Task: estimate the RPBE ΔSCF on r²SCAN+rVV10 geometries result for a surface Pt atom (bonded to 9 Pt, and to As of the adsorbate; 0.1 Å above the adsorbate-free surface's top heavy atom) beside intact adsorbed AsH3 on Pt(111) (clean surface) (coverage 0.94 per nm²) (remark: its lab check passed, but had no case like this; at best metastable, as a reacted form is lower).
Answer: core-level Pt 4f7/2 binding energy (from the Fermi level, calibrated to one measured line) 71.58 eV and core-level Pt 4f7/2 binding-energy shift (relative to the substrate's own line) 0.52 eV